{"compound": "m-O2Zr", "system": "(V_Zr + Cl_O) complex", "method": "HSE06 hybrid DFT", "remark": "Cl_O–v_Zr(0) can rearrange into a lower defect; the host may rearrange around Cl_O–v_Zr(0); Cl_O–v_Zr can rearrange into a lower defect; the host may rearrange around v_Zr(0); v_Zr can rearrange into a lower defect", "complex binding energy for neutral pair from neutral constituents (positive means attraction) [eV]": 5.34}
{"compound": "quartz (O2Si)", "space_group": "No. 154", "system": "(S_O + C_Si) complex", "method": "HSE06 hybrid DFT", "remark": "C_Si–S_O can rearrange into a lower defect", "complex binding energy for C_Si^× + S_O^• ⇌ (C_Si-S_O)^• (positive means attraction) [eV]": 1.36, "complex binding energy for C_Si^× + S_O^× ⇌ (C_Si-S_O)^× (positive means attraction) [eV]": 0.91, "complex binding energy for C_Si^× + S_O^× + e⁻ ⇌ (C_Si-S_O)′ (positive means attraction) [eV]": 1.46}
{"compound": "monoclinic HfO4Zr", "space_group": "No. 7", "system": "(V_Zr + V_O) complex, chemically ordered alloy", "method": "r2SCAN meta-GGA", "remark": "the host may rearrange around v_O–v_Zr(+2); a lower state of v_O–v_Zr(+2) may be missing; v_Zr(0) can rearrange into a lower defect; the host may rearrange around v_Zr(0); v_Zr can rearrange into a lower defect", "complex binding energy for V_O^•• + V_Zr^× ⇌ (V_O-V_Zr)^•• (positive means attraction) [eV]": 1.40}
{"compound": "AlN", "system": "(V_Al + O_N) complex", "method": "HSE06 hybrid DFT", "remark": "v_Al can rearrange into a lower defect", "complex binding energy for Fermi level at the valence band maximum (positive means attraction) [eV]": 0.29, "complex binding energy for Fermi level in the middle of the gap (positive means attraction) [eV]": 2.98, "complex binding energy for Fermi level at the conduction band minimum (positive means attraction) [eV]": 2.11, "complex binding energy for neutral pair from neutral constituents (positive means attraction) [eV]": 5.43}